Calculated properties

Task: estimate the PBEsol on HSE06 geometries result for the complex formed by a Ge atom occupying an Al lattice site and a Ge atom occupying an Al lattice site in 2H-AlN (charge -1, spin 1/2, about Cs symmetry, nucleus: N with 3 Al at 1.87 to 1.91 Å and 1 Ge at 2.01 Å, 2.01 Å from the atom with the most spin, mean of 2 alike) (remark: this charge is never the stable one).
Answer: ¹⁴N Fermi contact hyperfine constant 62.1 MHz, dipolar hyperfine coupling T of ¹⁴N (A∥ = A_iso + 2T) 4.18 MHz, quadrupolar coupling constant CQ for nitrogen-14 1.38 MHz and ∫(ρ↑ − ρ↓) dV over the atom's Voronoi cell 0.107 electrons

Task: estimate the DD-PBE0 on HSE06 geometries result for Al on B's site next to B on N's site in h-BN in P63/mmc (at the measured lattice, charge +1, spin 1/2, about Cs symmetry, nucleus: N with 3 B at 1.51 Å and 1 Al at 1.99 Å, 3.87 Å from the atom with the most spin).
Answer: ¹⁴N Fermi contact hyperfine constant 2.99 MHz, dipolar hyperfine coupling T of ¹⁴N (A∥ = A_iso + 2T) 0.69 MHz, quadrupolar coupling constant CQ for nitrogen-14 0.34 MHz and ∫(ρ↑ − ρ↓) dV over the atom's Voronoi cell 0.011 electrons

Task: estimate the hybrid DFT (HSE06) result for the complex formed by an Al atom occupying a Ga lattice site and a Be atom occupying a Ga lattice site in wurtzite GaN in P6_3mc (charge 0, spin 1/2, about Cs symmetry, nucleus: N with 1 Al at 1.90 Å and 3 Ga at 1.96 Å, 2.91 Å from the atom with the most spin).
Answer: ¹⁴N Fermi contact hyperfine constant 4.17 MHz, dipolar hyperfine coupling T of ¹⁴N (A∥ = A_iso + 2T) 2.37 MHz, quadrupolar coupling constant CQ for nitrogen-14 -0.74 MHz, ηQ 0.20, ∫(ρ↑ − ρ↓) dV over the atom's Voronoi cell 0.040 electrons and s-orbital spin population in the atom's PAW sphere 0.002 electrons